{"compound": "As3Sb", "space_group": "Pm", "method": "PET-OMat-S (machine-learned potential)", "bulk modulus [GPa]": 41}
{"compound": "Th2N2BrCl", "space_group": "P21/m", "system": "(001) biaxial strain, ε_∥ = +3%, ε_⊥ = 0", "method": "PBE0", "theoretical smallest direct gap [eV]": 4.892}